Calculated properties

With DFT-PBEsol, we obtain for Be_In in zinc-blende indium monoarsenide (net charge -1 e) a Be-As bond length (4 nearest As atoms) of 2.33 Å.